Calculated properties

Sc3Co6Cd2In (C2/m, #12) by rev-vdW-DF2 (remark: doubtful: it includes the strain energy of another functional's geometry) → formation energy -0.09 eV/atom